Q: What does hybrid DFT (HSE06) give for Hf2TiRu3Fe3Sn3 (space group Imm2) (on the lattice of Hf2TiRu3Fe3Ge3)?
A: The calculated minimum direct band gap is 1.222 eV.

Q: What does DFT-PBEsol give for Pt2Cu (space group I4/mmm)?
A: The room-temperature resistivity is 10 micro-ohm cm.

Task: estimate the DFT (LDA) result for K2Na2HgAs2 (space group R-3m).
Answer: atomic volume 31 Å^3/atom

Q: What does WC give for CaSr2As2 (space group P-3m1) (remark: doubtful)?
A: The me* is 0.43 m₀.